Calculated properties

[r²SCAN+SOC] Ba5TaN4F2 (space group Amm2), neutral Ba monovacancy (V_Ba) (4-fold site), 36-atom cell: N(E) within ~0.4 eV of EF = 0.130 states/eV per atom
[WC] B11 TiAu (space group P4/nmm), Re atom occupying an Au lattice site (Re_Au), 1 in 16 (remark: doubtful: the average over energy may be far from the value at the Fermi level itself, and can even change the other way): N(E) within ~0.4 eV of EF = 0.698 states/eV per atom
[vdW-DF3-opt2] ordered W0.5Mo1.5CuAl5 (space group Cmmm): N(E) within ~0.4 eV of EF = 0.194 states/eV per atom
[optB88-vdW] Sr5Ge2Si (space group I4/mcm): N(E) within ~0.4 eV of EF = 0.517 states/eV per atom
[HSE06 hybrid DFT] Nb5W (space group C2/m): N(E) within ~0.4 eV of EF = 0.999 states/eV per atom
[DFT (PBEsol)] UPS (space group P4/nmm): N(E) within ~0.4 eV of EF = 1.565 states/eV per atom, spin polarisation of the electronic states near the Fermi level = 60.80 %, maximum local spin moment = 1.662 μB; vs experiment: ordered moment 1.6 μB (ZrSiS type, for U)
[HSE06 hybrid DFT] Co5PdNi6 (space group Cmmm), neutral Co monovacancy (V_Co) (site 2 of 3), 36-atom cell: N(E) within ~0.4 eV of EF = 0.307 states/eV per atom, spin polarisation of the electronic states near the Fermi level = -36.50 %, net spin magnetic moment per cell = 42.67 μB, maximum local spin moment = 2.252 μB
[DFT (PBEsol)] Heusler HfCo2Al, Zr atom occupying a Hf lattice site (Zr_Hf), 1 in 8: N(E) within ~0.4 eV of EF = 0.552 states/eV per atom, spin polarisation of the electronic states near the Fermi level = 32.63 %, net spin magnetic moment per cell = 7.751 μB, maximum local spin moment = 0.564 μB
[r2SCAN meta-GGA] NbIr (space group Pmma), (001) surface, 4.8 Å film: N(E) within ~0.4 eV of EF = 0.769 states/eV per atom
[SCAN] Au2Ag (space group I41/amd): N(E) within ~0.4 eV of EF = 0.297 states/eV per atom
[r2SCAN meta-GGA] Ca2Mg5Y (space group I4/mmm): N(E) within ~0.4 eV of EF = 0.653 states/eV per atom
[DFT (PBEsol)] BaCu3O4 (space group Cmmm), Li atom occupying a Cu lattice site (Li_Cu) (site 1 of 2), 8.33% Li (remark: doubtful: the moment doesn't fit the electron count, so bands are partly filled on this k-mesh): N(E) within ~0.4 eV of EF = 0.318 states/eV per atom, spin polarisation of the electronic states near the Fermi level = 11.52 %, net spin magnetic moment per cell = 2.67 μB, maximum local spin moment = 0.262 μB
[r²SCAN+SOC] MgCu8In3 (space group P3m1), neutral Cu monovacancy (V_Cu) (site 1 of 4), 36-atom cell: N(E) within ~0.4 eV of EF = 0.279 states/eV per atom
[HSE12s] HfZrTi4N6 (space group P3m1), neutral Ti monovacancy (V_Ti) (site 3 of 4), 48-atom cell: N(E) within ~0.4 eV of EF = 0.291 states/eV per atom
[AM05] Mg6Pd2Zn (space group P-3m1), Sn atom occupying a Mg lattice site (Sn_Mg) (next to 3 Mg, 3 Pd and 1 Zn), 1 in 24: N(E) within ~0.4 eV of EF = 0.306 states/eV per atom
[r²SCAN+SOC] Sc4CSb2 (space group I4/mmm), Bi atom occupying a Sb lattice site (Bi_Sb), 1 in 10: N(E) within ~0.4 eV of EF = 0.736 states/eV per atom
[AM05] Pd2Cu3 (space group C2/m), Au atom occupying a Pd lattice site (Au_Pd), 1 in 12: N(E) within ~0.4 eV of EF = 0.396 states/eV per atom
[HSE06 hybrid DFT] ordered Ge0.5SiSn0.5C (space group P63mc), As atom occupying a Sn lattice site (As_Sn), 1 in 8: N(E) within ~0.4 eV of EF = 0.123 states/eV per atom
[HISS] La3AuGa3Ge2 (space group P31m): N(E) within ~0.4 eV of EF = 0.356 states/eV per atom
[DFT (PBEsol)] Mo3N2 (space group R-3m), C atom occupying a N lattice site (C_N), 1 in 14: N(E) within ~0.4 eV of EF = 0.516 states/eV per atom
[SG4] Mo5B3 (space group Fmmm), C atom occupying a B lattice site (C_B) (10-fold site), 1 in 12: N(E) within ~0.4 eV of EF = 0.525 states/eV per atom
[LAK] Pt4InP (space group P4/mmm), neutral P monovacancy (V_P), 24-atom cell: N(E) within ~0.4 eV of EF = 0.378 states/eV per atom
[DFT-LDA] Yb5Ag3 (space group Fmmm): N(E) within ~0.4 eV of EF = 0.571 states/eV per atom
[r2SCAN meta-GGA] VCrPt6 (space group P4/mmm), Al atom occupying a Pt lattice site (Al_Pt) (next to 8 Pt and 4 V), 1 in 24: N(E) within ~0.4 eV of EF = 0.801 states/eV per atom, spin polarisation of the electronic states near the Fermi level = 56.01 %, net spin magnetic moment per cell = 18.31 μB, maximum local spin moment = 3.410 μB
[r²SCAN+SOC] ordered LaPd2Sb1.5As0.5 (space group P-4m2): N(E) within ~0.4 eV of EF = 0.371 states/eV per atom
[r²SCAN+SOC] SrCa8Mg4 (space group I4/mmm): N(E) within ~0.4 eV of EF = 0.934 states/eV per atom
[r2SCAN meta-GGA] Pt5Pd2Zn (space group I4/mmm), Ir atom occupying a Pt lattice site (Ir_Pt) (next to 8 Pt and 4 Zn), 1 in 25: N(E) within ~0.4 eV of EF = 0.883 states/eV per atom
[r²SCAN+rVV10] A15 V3Co: N(E) within ~0.4 eV of EF = 0.925 states/eV per atom
[mBEEF] Ag3BiSe4 (space group C2/m): N(E) within ~0.4 eV of EF = 0.379 states/eV per atom
[DFT-LDA] Y5Zr3N8 (space group R-3m), neutral Y monovacancy (V_Y) (site 1 of 3), 32-atom cell: N(E) within ~0.4 eV of EF = 0.135 states/eV per atom
[r²SCAN+SOC] Fe2Pt5Ni3 (space group P4/mmm), Ir atom occupying a Pt lattice site (Ir_Pt) (site 2 of 3), 20% Ir: N(E) within ~0.4 eV of EF = 0.953 states/eV per atom, net spin magnetic moment per cell = 11.15 μB, maximum local spin moment = 3.253 μB, maximum absolute site-resolved orbital moment m_orb = 0.126 μB
[vdW-DF] HfZrMoN3 (space group P63mc), W atom occupying a Mo lattice site (W_Mo), 1 in 8: N(E) within ~0.4 eV of EF = 0.460 states/eV per atom